Computed values

RbZnP in P4/nmm / optPBE-vdW / isotropic shear modulus μ (Hill approximation) 13.53 GPa / isotropic Young's modulus in the Voigt–Reuss–Hill (VRH) scheme 34.68 GPa / elastic tensor component C11 61.23 GPa / elastic tensor component C12 21.50 GPa / elastic tensor component C13 14.89 GPa / elastic tensor component C33 30.17 GPa
K2HgSnTe4 in I-42m, #121 / HSE06@PBE / calculated lowest direct band-gap energy E_dir 1.299 eV